First-principles data

Task: estimate the rev-vdW-DF2 result for CH3 adsorbed on Ni-terminated δ-Ni2Si(100) (axes b < a < c) precovered with 22.9 Ni per nm² (periodic surface cell of 1.05 square nanometres).
Answer: shortest adsorbate-to-substrate C–Ni bond distance 1.97 Å, shortest adsorbate-to-substrate H–Ni bond distance 1.80 Å and max. C-H bond length (adsorbate) 1.14 Å